Calculated properties

| compound | system | method | remark | out-of-plane IR intensity per cell [km/mol] |
|---|---|---|---|---|
| α-cristobalite SiO2(101) with 4.9 single silanols per nm² | band of the symmetric Si-N stretch of N bonded to two C and Si (mixed with the symmetric N-C stretch of CH3 bonded to N; one mode per cell) at the reacting site after the step O-SiMe3* + SiH(NMe2)3 → O-SiH(NMe2)2* + SiMe3(NMe2) (earlier: SiMe3(NMe2) binds at O-H and loses NMe2 as HNMe2), 1.6 nm² cell | GGA-PBEsol | not checked against measurements; the product may have lower forms | 0.0 |